Simulation summary

r²SCAN+rVV10 predicts that PtSnF₆ (space group C2/m) has a mean Bader charge (Pt) of 1.21 e, a mean Bader charge (Sn) of 2.83 e and a mean Bader charge (F) of -0.67 e. r²SCAN predicts that ZrTi₂In (space group P4/mmm) has an electrons per atom (filled shells, Zr 4d) of 3.3, a band centre from the Fermi level (filled shells, Zr 4d) of -1.60 eV, an electrons per atom (filled shells, Ti 3d) of 2.8, a band centre from the Fermi level (filled shells, Ti 3d) of -1.37 eV, an electrons per atom (filled shells, In 5s) of 1.2 and a band centre from the Fermi level (filled shells, In 5s) of -6.39 eV. r²SCAN+U gives K2PuF6 (space group Immm) a site moments (Pu) of 3.54 μB. r²SCAN+rVV10 predicts that Cu₃WTe₄ (space group P4̄3m) has a mean Bader charge (Cu) of 0.16 e, a mean Bader charge (W) of 0.78 e and a mean Bader charge (Te) of -0.31 e. r²SCAN predicts that Sc4GeSbSe2 (space group P2/m) has a reflectance (450 nm) of 37 %, a reflectance (550 nm) of 41 %, a reflectance (633 nm) of 42 % and a reflectance (650 nm) of 42 %. r²SCAN predicts that Zr₃Ni₂RhZn₃ (space group P6̄2m) has a wavelength (dip in reflectance) of 720 nm and a reflectance (dip in reflectance) of 40 %. r²SCAN gives KAuIn₃ (space group I4mm) an absorption of a small sphere in water (400 to 700 nm) of 20 μm²/μm³ and an absorption of a small sphere in water (700 to 1350 nm) of 4.9 μm²/μm³. r²SCAN predicts that Mg₂Au₃In (space group P4/mmm) (remark: metallic, and in good metals electrons carry most of the heat) has a bulk over shear modulus of 7.33, a longitudinal sound speed of 3.00 km/s, a transverse sound speed of 1.02 km/s, a mean sound speed of 1.16 km/s, a Debye temperature of 131 K and a minimum lattice thermal conductivity of 0.40 W/(m K). r²SCAN predicts that Cs₂LiYF₆ (space group Fm3̄m) has an electron density of states mass of 0.48 m_e, an effective density of conduction states at 300 K of 8.3e+18 per cm³, a distance to the next conduction band of 0.15 eV, a hole mass of 7.4 m_e, a hole density of states mass of 26 m_e and an effective density of valence states at 300 K of 3.3e+21 per cm³. r²SCAN predicts that Ce₆Pt₁₁In₁₄ (space group C2/m) has a magnetic moment of 0.19 μB per atom. r²SCAN+rVV10 gives C12H8Cu2N4S3 (space group P2/c) a mean Bader charge (Cu) of 0.69 e, a mean Bader charge (C) of 0.24 e, a mean Bader charge (N) of -1.36 e, a mean Bader charge (H) of 0.09 e and a mean Bader charge (S) of 0.16 e. r²SCAN predicts that HfTi₂Ni₃PdAs₄ (space group Pm) has a plasma frequency of 1.07 eV, a rms Fermi velocity of 1.89 ×10⁵ m/s, a resistivity times mean free path of 89.5 ×10⁻¹⁶ Ω m², a lowest plasma frequency of 0.87 eV, a highest plasma frequency of 1.22 eV and a resistivity times mean free path along best axis of 72.6 ×10⁻¹⁶ Ω m².